We ran RPBE on r²SCAN geometries on V impurity in IrO2 (space group P42/mnm) (element-rich limits at μi = μi(pure element) or where a vacancy formation energy reaches zero, other compounds neglected) (remark: not checked against measurements) and found that its activation energy for interstitial diffusion at equilibrium under Ir-rich conditions, referenced to the most stable site is 4.81 eV and its activation energy for interstitial diffusion at equilibrium under O-rich conditions, referenced to the most stable site is 6.64 eV.